DFT results

At the DFT (r2SCAN) level, a Zn atom (bonded to 4 O; 3.91 Å from the defect) at an O vacancy holding one H (charge +1; as H on metal; the missing O was bonded to 1 In, 1 Ga and 1 Zn; nearest metals In at 1.9 Å, Ga at 2.3 Å, Zn at 2.4 Å, In at 2.8 Å and In at 3.4 Å) in amorphous InGaZnO4 (remark: not checked against measurements; a learned potential made the glass; without the cell's charged background, about 0.2 eV higher per unit of positive charge; with the core hole its sign may differ) shows an initial-state contribution to the Zn 1s binding energy shift from the average over Zn atoms in the defect-free film of 0.03 eV and an initial-state Zn 1s core-level shift (CLS) from the same atom's binding energy in the pristine structure of 0.01 eV.